Pm-3m AuZn(110) on P21/c As2Se3(010) by r2SCAN+rVV10 => shortest interatomic distance across the interface 2.71 Å, interface dipole barrier 0.195 eV
Mg3P2O8(011) [P21/c] deposited on SiO2(100) [I-42d] by r2SCAN+rVV10 => shortest interatomic distance across the interface 1.63 Å
TiAl(001) [P4/mmm] deposited on LaInO3(100) [Pnma] by r2SCAN+rVV10 => shortest interatomic distance across the interface 2.12 Å, interface dipole barrier 1.94 eV
TiSi2(001) [Cmcm] deposited on BiPO4(10-10) [P3121] by r2SCAN+rVV10 => shortest interatomic distance across the interface 1.71 Å